First-principles data

| Compound | Symmetry | Theory | Remark | Energy of formation [eV per atom] |
|---|---|---|---|---|
| HfTiN2S | I4mm | DFT (PBEsol) | - | -1.53 |
| Zr₂Lu₂Se₇ | Fd-3m, cubic | SCAN | doubtful: it includes the strain energy of another functional's geometry | -1.44 |
| Sb₃GaN₂As₂ | Amm2, orthorhombic | DFT (PBEsol) | - | 0.32 |
| Pt₅Ti₃ | P4/mmm, tetragonal | HSE06 hybrid DFT | - | -1.07 |
| SrBa₂Sb₂ | P-3m1, trigonal | vdW-DF2 | - | -1.06 |
| Re₃Ir | Pm-3m, cubic | WC | - | -0.10 |
| NaC2O2 | C2/m | MACE-MPA-0 (machine-learned potential) | doubtful | -1.17 |
| HgPb₃Se₂Te₂ | R3m, rhombohedral | HSE06 hybrid DFT | - | -0.40 |